Simulation summary

| crystal | system | method | remark | shortest bond length O-Sn [Å] | longest bond length O-Sn [Å] | bond length O-Ga (to the adsorbate) [Å] |
|---|---|---|---|---|---|---|
| hydroxylated rutile SnO<sub>2</sub>(110) with 4.7 terminal and 4.7 bridging OH per nm² | surface O atom (bonded to 2 Sn, and to Ga of the adsorbate; 0.7 Å below the adsorbate-free surface's top heavy atom) beside the adsorbed product of the step O-GaMe2* + H2O → O-GaMe(OH)* + CH4 (earlier: GaMe3 binds at O-H and loses Me as CH4), 0.78 nm⁻² coverage | r²SCAN+rVV10 | the product may have lower forms | 2.06 | 2.07 | 1.91 |